dissociation of adsorbed BF into B* and F* on Mo(321) at a B precoverage of 23.4 nm⁻² (1.11 nm² surface supercell) was studied in rev-vdW-DF2 (remark: not checked against measurements; the surface itself rearranges; the layer rearranges into a lower form than its reference; the layer has a lower arrangement that the search missed), where its ΔE_rxn (species adsorbed separately) equals 0.52 eV.
Within RPBE//rev-vdW-DF2, CH3CHCH(ads) → CH3CCH(ads) + H(ads) on the Ru(10-11) surface (remark: not checked against measurements) is found to have a ΔE_rxn (species adsorbed separately) of -0.50 eV.